DFT results

compound, case, method, remark, result
reaction Ni(acac)* → Ni(CH3C(O)CHC(CH2)O)* + H* on Al-terminated NiAl(100), acac: acetylacetonate, rev-vdW-DF2, this method missed its lab check, activation energy from the adsorbed reactant 0.78 eV
"Mo(C₆H₆)₂(ads) → Mo(C₆H₆)(ads) + C₆H₆(ads) on O-covered Mo(110), initial O coverage 4.6 atoms nm⁻²", lateral cell area: 1.75 nm², RPBE//rev-vdW-DF2, "the path may rise further; only an estimate, as no saddle converged", activation energy from the adsorbed reactant 0.78 eV
the reaction CH3NH2* → CH3* + NH2* on Al/Cu-terminated θ-CuAl2(101), -, optB88-vdW//rev-vdW-DF2, the same calculation in rev-vdW-DF2 missed its lab check, activation energy from the adsorbed reactant 1.63 eV; apparent activation energy relative to the gas-phase reactant 0.57 eV
reaction Ir(acac)3* → Ir(CH₃C(O)CC(CH₃)O)(acac)2* + H* on Ir(111) predosed with 15.5 Zn per nm², "1.61 nm² cell, acac: acetylacetonate", rev-vdW-DF2, "this method missed its lab check on clean surfaces' barriers; the barrier may be too high, as the path starts above the reactants' lowest state", activation energy from the adsorbed reactant 2.54 eV; apparent activation energy relative to the gas-phase reactant 2.03 eV
the reaction CH3CHCHC* → CH3CCHC* + H* on Rh(100), -, rev-vdW-DF2, this method missed its lab check, activation energy from the adsorbed reactant 0.75 eV
SiH₃N(CH₃)₂* dissociation to SiH₂N(CH₃)₂* and H* on the Ni/Si-terminated NiSi(111) surface at a preadsorbed Ni coverage of 7.8 nm⁻², lateral cell area: 1.16 nm², optB88-vdW//rev-vdW-DF2, the same calculation in rev-vdW-DF2 missed its lab check on clean surfaces' barriers; an adsorbed state may be short-lived; it may split as it lands, activation energy from the adsorbed reactant 0.03 eV
SiFI₂(a) → SiFI(a) + I(a) on CoSi₂(110)-Co/Si, -, rev-vdW-DF2, this method missed its lab check, activation energy from the adsorbed reactant 0.11 eV
reaction Ru(Me-amd)2(CO)2* → Ru(CH3NC(CH3)NCH2)(Me-amd)(CO)2* + H* on Ru(10-15) precovered with 5.9 O per nm², "1.69 nm² cell, Me-amd: N,N'-dimethylacetamidinate", optB88-vdW//rev-vdW-DF2, "the same calculation in rev-vdW-DF2 missed its lab check on clean surfaces' barriers; the layer rearranges into a higher form than its reference, and a lower one may exist; the search may have missed a lower arrangement of the layer", activation energy from the adsorbed reactant 1.15 eV; apparent activation energy relative to the gas-phase reactant -2.78 eV